First-principles data

When Fe substituting for In in InGaZnO4 [R3m] (1 in 4) is calculated with PBEsol, the total spin moment ms of the cell is 5 μ_B and the maximum local spin moment is 3.957 μ_B. When P at the S position (PS) (site 3 of 5) in Cd3 Mg3 S5 Te1 [Cm] (substituted fraction x = 1/15) is calculated with r2SCAN+D3(BJ)-ATM (remark: doubtful), the total spin moment ms of the cell is 0.000 μ_B and the maximum local spin moment is 0.177 μ_B. We ran r2SCAN on Hg substituting for In (site 1 of 2) in RbAcIn2Br6 [R3] (1 in 6) and found that its total spin moment ms of the cell is 1 μ_B and its maximum local spin moment is 0.378 μ_B. We ran PBEsol on As at the S position (AsS) (next to 2 Al) in Ac1 Al1 S3 [C2/m] (substituted fraction x = 1/18) and found that its total spin moment ms of the cell is 1 μ_B and its maximum local spin moment is 0.293 μ_B. We ran rVV10 on C at the N position (CN) (site 3 of 3) in B2 Ca1 H13 N3 [P2_1/c] (substituted fraction x = 1/12) and found that its total spin moment ms of the cell is 1 μ_B. We ran HSE12s on Zn at the Fe position (ZnFe) in Ac1 Fe1 O4 Sr1 [I4mm] (substituted fraction x = 1/5) and found that its total spin moment ms of the cell is 19 μ_B and its maximum local spin moment is 4.076 μ_B. When N at the O position (NO) (site 3 of 4) in Mg1 O4 Zn3 [Pmc2_1] (substituted fraction x = 1/16) is calculated with PBEsol+U, the total spin moment ms of the cell is 1.001 μ_B and the maximum local spin moment is 0.444 μ_B. We ran vdW-DF on As at the P position (AsP) in Cr1 Mg1 O7 P2 [C2] (dopant: As, 25%) and found that its total spin moment ms of the cell is 8 μ_B and its maximum local spin moment is 3.700 μ_B. We ran PBEsol on a neutral O vacancy (3-fold site) in SrAlVO5 [C2/c] (32-atom cell) and found that its total spin moment ms of the cell is 2 μ_B and its maximum local spin moment is 0.664 μ_B. We ran r2SCAN on a neutral H interstitial in MgZn2Se2Te [P21] (24-atom cell) (remark: doubtful: the moment doesn't fit the electron count, so bands are partly filled on this k-mesh) and found that its total spin moment ms of the cell is 0.556 μ_B and its maximum local spin moment is 0.103 μ_B. We ran B3LYP on Co at the Fe position (CoFe) in R-phase BiFeO3 (substituted fraction x = 1/6) and found that its total spin moment ms of the cell is 1 μ_B and its maximum local spin moment is 4.033 μ_B. When a neutral S vacancy defect (VS) (site 2 of 2) in La2 S3 [C2/m] (30-atom simulation cell) is calculated with PBEsol (remark: doubtful: the moment doesn't fit the electron count, so bands are partly filled on this k-mesh), the total spin moment ms of the cell is 1.222 μ_B and the maximum local spin moment is 0.076 μ_B. We ran PBEsol on a neutral Fr vacancy defect (VFr) in Fr1 Na2 P1 [Pmmn] (32-atom simulation cell) (remark: doubtful: the moment doesn't fit the electron count, so bands are partly filled on this k-mesh) and found that its total spin moment ms of the cell is 0.852 μ_B and its maximum local spin moment is 0.116 μ_B. We ran PBEsol on C at the N position (CN) (site 5 of 6) in Al5 Ga1 N6 [P3m1] (dopant: C, 16.7%) (remark: doubtful) and found that its total spin moment ms of the cell is 0.210 μ_B and its maximum local spin moment is 0.098 μ_B. We ran LDA on a beryllium substitutional on silver in AgC4N3 [Ima2] (1-in-4 replacement) and found that its total spin moment ms of the cell is 0.999 μ_B and its maximum local spin moment is 0.113 μ_B. We ran r2SCAN+rVV10 on Nb at the Si position (NbSi) in Cd1 Cu2 S4 Si1 [Pmn2_1] (substituted fraction x = 1/4) and found that its total spin moment ms of the cell is 1 μ_B and its maximum local spin moment is 0.526 μ_B. We ran r2SCAN on Bi at the S position (BiS) (site 7 of 8) in S1 Zn1 [P3m1] (substituted fraction x = 1/24) (remark: doubtful: the moment doesn't fit the electron count, so bands are partly filled on this k-mesh) and found that its total spin moment ms of the cell is 0.750 μ_B and its maximum local spin moment is 0.226 μ_B. We ran r2SCAN on Sc at the Hf position (ScHf) in Hf1 O6 Sn1 Sr2 [P2_1/c] (substituted fraction x = 1/4) and found that its total spin moment ms of the cell is 0.998 μ_B and its maximum local spin moment is 0.096 μ_B. When Mg at the Sn position (MgSn) in atokite (Pd3Sn) (substituted fraction x = 1/8) is calculated with r2SCAN (remark: doubtful), the total spin moment ms of the cell is 0.351 μ_B and the maximum local spin moment is 0.017 μ_B. When a neutral O interstitial defect (O(i)) in Cr7 Se8 [C2/m] (30-atom simulation cell) is calculated with HSE06, the total spin moment ms of the cell is 7.007 μ_B and the maximum local spin moment is 3.541 μ_B. We ran r2SCAN+rVV10 on Bi at the S position (BiS) (next to 1 Co and 3 Cr) in Co1 Cr4 Ga1 S8 [F-43m] (substituted fraction x = 1/32) and found that its total spin moment ms of the cell is 57 μ_B and its maximum local spin moment is 3.088 μ_B. When Cu substituting for Mg (4-fold site) in Mg2SiO4 [Cmc21] (1 in 20) is calculated with r2SCAN-L, the total spin moment ms of the cell is 1 μ_B and the maximum local spin moment is 0.609 μ_B. When Bi at the Si position (BiSi) (site 2 of 7) in 21R-SiC [R3m] (dopant: Bi, 14.3%) is calculated with PBEsol, the total spin moment ms of the cell is 0.995 μ_B and the maximum local spin moment is 0.413 μ_B. When neutral Be on the P site (BeP) (site 2 of 4) in Be1 P2 [P2_1/c] (24-atom simulation cell) is calculated with r2SCAN+D3(BJ)-ATM, the total spin moment ms of the cell is 1 μ_B and the maximum local spin moment is 0.177 μ_B. When Bi substituting for Cd in Ag2CdSiS4 [Pmn21] (1 in 4) is calculated with r2SCAN, the total spin moment ms of the cell is 1 μ_B and the maximum local spin moment is 0.341 μ_B. When a neutral Cl vacancy defect (VCl) in Cl2 La2 Pb1 [P-3m1] (30-atom simulation cell) is calculated with rVV10, the total spin moment ms of the cell is 0.998 μ_B and the maximum local spin moment is 0.057 μ_B. When Se at the Mo position (SeMo) (site 2 of 2) in α-NiMoO4 (substituted fraction x = 1/4) is calculated with r2SCAN, the total spin moment ms of the cell is 8 μ_B and the maximum local spin moment is 1.689 μ_B. When Cu2 K4 Ra1 Rb5 Sb4 [Cm] (two solute atoms near each other) is calculated with PBEsol (remark: doubtful: the moment doesn't fit the electron count, so bands are partly filled on this k-mesh), the total spin moment ms of the cell is 0.796 μ_B and the maximum local spin moment is 0.035 μ_B. We ran r2SCAN on Al substituting for Zn in ZnTiNb2O8 [P2] (1 in 4) and found that its total spin moment ms of the cell is 1 μ_B and its maximum local spin moment is 0.153 μ_B. When Co at the Pb position (CoPb) in scrutinyite (PbO2) (substituted fraction x = 1/8) is calculated with r2SCAN+rVV10, the total spin moment ms of the cell is 4.969 μ_B and the maximum local spin moment is 3.126 μ_B. When vanadium at the Ge position in Ge1 Sb2 Te4 [R3m] (substituted fraction x = 1/4) is calculated with r2SCAN+rVV10, the total spin moment ms of the cell is 3 μ_B and the maximum local spin moment is 2.680 μ_B. When Cl at the O position (Cl(O)) in La1 O4 V1 [I4_1/a] (dopant: Cl, 12.5%) is calculated with PBEsol, the total spin moment ms of the cell is 1 μ_B and the maximum local spin moment is 0.655 μ_B.